Computed values

With DFT-r2SCAN, we obtain for Mn$_{2}$Y$_{2}$B$_{2}$C (#12) an avg. Bader vol. (Y) of 14.5 Å3, an avg. Bader vol. (Mn) of 11.5 Å3, an avg. Bader vol. (B) of 15.7 Å3 and an avg. Bader vol. (C) of 13.5 Å3.

With DFT-r2SCAN, we obtain for Be$_{5}$PdRh$_{4}$ (#123) a worst-axis resistivity scaling figure of merit ρ$_{0}$ × λ of 12.0 ×10⁻¹⁶ Ω m².